Bi5Ca8Te in No. 82 by r²SCAN+rVV10 (remark: metallic, and in good metals electrons carry most of the heat) → bulk over shear modulus 1.88, longitudinal sound speed 3.45 km/s, transverse sound speed 1.92 km/s, mean sound speed 2.14 km/s, Debye temperature 202 K, minimum lattice thermal conductivity 0.41 W/(m K)